Calculated properties

Task: estimate the r²SCAN result for a Ga atom (bonded to 4 O; 3.75 Å from the defect) at an O vacancy holding one H (charge +1; as H on metal; the missing O was bonded to 2 In and 1 Ga; nearest metals Ga at 1.8 Å, In at 2.3 Å, In at 2.4 Å, Ga at 3.3 Å and Zn at 3.4 Å) in InGaZnO₄ (amorphous, low density, 4.75 g/cm³) (remark: such values missed their lab check; a learned potential made the glass).
Answer: NQCC C_Q for Ga-71 24.9 MHz and EFG tensor asymmetry 0.36

Q: What does DD-r2SCAN give for the vacancy–F complex (V_Ga–F_N) in wurtzite GaN (μ_tot(q = +1) = 2 μB, μ_tot(q = 0) = 1 μB) (remark: the spin is unsure; from an extrapolated curve; such barriers missed their lab check, and real ones can be far lower)?
A: The classical barrier for electron capture at charge state +1 (configuration-coordinate diagram) is 1.14 eV.

Q: What does rev-vdW-DF2//r2SCAN+rVV10 give for hexafluoroacetylacetone (enol) adsorbed on bare anatase TiO2(101) (coverage 0.86 per nm², reacted: split into C5HO2F6 (on Ti) and H (on O), 1 O-H bond opened) (remark: not checked against measurements; other products may be lower)?
A: The reactive adsorption energy relative to the gas-phase molecule (negative = exothermic) is -1.18 eV.

Q: What does scalar-relativistic CCSD(T) give for an isolated pair of neutral He and Pd atoms (lowest electronic state found, classical scattering by the repulsive part of the potential, by centre-of-mass energy) (remark: not checked against measurements)?
A: The σ_m at 100 eV is 1.50 Å², the σ_m at 300 eV is 0.787 Å², the σ_m at 1000 eV is 0.336 Å² and the σ_m at 3000 eV is 0.121 Å².